r2SCAN (VASP, free layers: 2, k points: 18, layers: 4) predicts that oxygen on a monolayer of Ni on Co on Ni(111) at +2% strain has a ΔE_ads(O, θ = 1/4 ML) of -2.40 eV and a Φ(1/4 ML) − Φ(clean) of 0.89 eV.

HSE06 (our DFT code, cutoff ev: 500, k points: 12, vacuum ang: 18) predicts that O on the Re(0001)-supported Tc monolayer with an interlayer of Ir (slab strained by +6%) has a ΔE_ads(O, θ = 1/4 ML) of -3.81 eV and a Φ(1/4 ML) − Φ(clean) of 0.21 eV.

RPA (VASP, k points: 12) gives oxygen on a monolayer of Co on Cu(111) at +3% strain a ΔE_ads(O, θ = 1/4 ML) of -2.66 eV.

the mean of r2SCAN and BEEF-vdW predicts that oxygen chemisorbed on a one-atom-thick iridium overlayer on the (111) face of rhodium at -2 percent strain has a ΔE_ads(O, θ = 1/4 ML) of -1.43 eV and a surface–subsurface layer swap energy with adsorbed O of -0.21 eV/atom.

BEEF-vdW (VASP, free layers: 2, k points: 12, layers: 4, spin orbit: False) gives O on Pt–Ag–Pt(111) a ΔE_ads(O, θ = 1/4 ML) of -0.89 eV and a ν(O–surface) at 1/4 ML coverage of 440 cm-1.

r2SCAN (VASP, four layers) gives O/Al/Mo/Al(111) at +2% strain a ΔE_ads(O, θ = 1/4 ML) of -4.38 eV and a Φ(1/4 ML) − Φ(clean) of -0.10 eV.

r2SCAN (VASP, four layers) predicts that O on the Ir(111)-supported Pd monolayer with an interlayer of Rh (slab strained by +1%) has a ΔE_ads(O, θ = 1/4 ML) of -1.19 eV and a ν(O–surface) at 1/4 ML coverage of 456 cm-1.

the mean of r2SCAN and BEEF-vdW predicts that oxygen chemisorbed on a one-atom-thick platinum overlayer on the (0001) face of osmium at +4 percent strain has a ΔE_ads(O, θ = 1/4 ML) of -0.80 eV, an energy of adsorption of additional oxygen from 1/4 up to 1/2 monolayer coverage of -0.51 eV, an O adsorption energy (θ = 1/2 → 1 ML) of 0.54 eV, a Φ(1/4 ML) − Φ(clean) of 0.52 eV, a ν(O–surface) at 1/4 ML coverage of 414 cm-1 and a surface–subsurface layer swap energy with adsorbed O of 0.16 eV/atom.

r2SCAN (VASP, four layers) predicts that O on Rh(111) under +3% strain has a ΔE_ads(O, θ = 1/4 ML) of -2.25 eV and a Φ(1/4 ML) − Φ(clean) of 0.36 eV.

HSE06 (our DFT code) gives O/Os/Rh/Os(0001) at +4% strain a ΔE_ads(O, θ = 1/4 ML) of -3.38 eV and a Φ(1/4 ML) − Φ(clean) of -0.06 eV.

BEEF-vdW (Quantum ESPRESSO, free layers: 2, k points: 12, layers: 6) predicts that oxygen on a monolayer of Ir on Ru on Ir(111) at +1% strain has a ΔE_ads(O, θ = 1/4 ML) of -1.48 eV and a Φ(1/4 ML) − Φ(clean) of 0.14 eV.

the mean of r2SCAN and BEEF-vdW gives oxygen chemisorbed on a one-atom-thick technetium overlayer on the (111) face of rhodium at +5 percent strain a ΔE_ads(O, θ = 1/4 ML) of -4.00 eV, an energy of adsorption of additional oxygen from 1/4 up to 1/2 monolayer coverage of -3.61 eV and a surface–subsurface layer swap energy with adsorbed O of 0.33 eV/atom.

r2SCAN (our DFT code, free layers: 2, k points: 12, layers: 4, spin orbit: False) predicts that O on Sc–Lu–Sc(0001) (remark: a layer is far from its own lattice) has a ΔE_ads(O, θ = 1/4 ML) of -6.84 eV.

the mean of r2SCAN and BEEF-vdW predicts that oxygen on Ru(0001) at -2% strain has a ΔE_ads(O, θ = 1/4 ML) of -2.73 eV, an energy of adsorption of additional oxygen from 1/4 up to 1/2 monolayer coverage of -2.18 eV, an O adsorption energy (θ = 1/2 → 1 ML) of -1.51 eV, a Φ(1/4 ML) − Φ(clean) of 0.25 eV, a ν(O–surface) at 1/4 ML coverage of 498 cm-1 and a surface–subsurface layer swap energy with adsorbed O of 0.00 eV/atom.

r2SCAN (our DFT code, free layers: 2, k points: 12, layers: 4, spin orbit: False) gives O on the Os(0001)-supported Rh monolayer with an interlayer of Ru (slab strained by +1.6%) a ΔE_ads(O, θ = 1/4 ML) of -2.17 eV and an energy of adsorption of additional oxygen from 1/4 up to 1/2 monolayer coverage of -1.54 eV.

r2SCAN (our DFT code, four layers) gives O on Co(0001) under -3.5% strain a ΔE_ads(O, θ = 1/4 ML) of -2.60 eV and a Φ(1/4 ML) − Φ(clean) of 0.77 eV.

BEEF-vdW (Quantum ESPRESSO, free layers: 2, k points: 12, layers: 4) predicts that O/Fe/Co/Fe(110) at +8% strain (remark: a layer is far from its own lattice) has a ΔE_ads(O, θ = 1/4 ML) of -3.37 eV.

r2SCAN (VASP, free layers: 2, k points: 12, layers: 4) gives oxygen on a monolayer of Al on Ag(111) a ΔE_ads(O, θ = 1/4 ML) of -4.61 eV and a ν(O–surface) at 1/4 ML coverage of 346 cm-1.

the mean of r2SCAN and BEEF-vdW predicts that O/Os/Ir/Os(0001) at +2% strain has a ΔE_ads(O, θ = 1/4 ML) of -2.81 eV, an energy of adsorption of additional oxygen from 1/4 up to 1/2 monolayer coverage of -2.32 eV, an O adsorption energy (θ = 1/2 → 1 ML) of -1.69 eV, a Φ(1/4 ML) − Φ(clean) of -0.02 eV, a ν(O–surface) at 1/4 ML coverage of 485 cm-1 and a surface–subsurface layer swap energy with adsorbed O of 0.030 eV/atom.

the mean of r2SCAN and BEEF-vdW predicts that oxygen on Re_ML/Mo(110) has a ΔE_ads(O, θ = 1/4 ML) of -3.39 eV and a surface–subsurface layer swap energy with adsorbed O of -0.27 eV/atom.

the mean of r2SCAN and BEEF-vdW gives oxygen on Cu_ML/Ir(111) a ΔE_ads(O, θ = 1/4 ML) of -1.93 eV, an energy of adsorption of additional oxygen from 1/4 up to 1/2 monolayer coverage of -0.82 eV and a surface–subsurface layer swap energy with adsorbed O of 0.17 eV/atom.

the mean of r2SCAN and BEEF-vdW gives oxygen on Re_ML/Mo/W(110) a ΔE_ads(O, θ = 1/4 ML) of -3.46 eV and a surface–subsurface layer swap energy with adsorbed O of -0.29 eV/atom.

BEEF-vdW (Quantum ESPRESSO, free layers: 2, k points: 12, layers: 4) gives oxygen on a monolayer of Ni on Ni on Cu(111) at +2% strain a ΔE_ads(O, θ = 1/4 ML) of -2.46 eV.

r2SCAN (VASP, free layers: 2, k points: 12, layers: 4, spin orbit: False) predicts that O/Zr/Hf/Zr(0001) at +2% strain has a ΔE_ads(O, θ = 1/4 ML) of -6.33 eV and a ν(O–surface) at 1/4 ML coverage of 437 cm-1.